Calculated properties

HSE06 on r2SCAN geometries predicts that a Zn atom (bonded to 4 O at 1.89 to 2.07 Å) in a-InGaZnO₄ (low density, 5.53 g/cc) (melt-quench model no. 5, without defects) (remark: such values missed their lab check; a learned potential made the glass) has a ⁶⁷Zn NQCC (C_Q) of -21.8 MHz.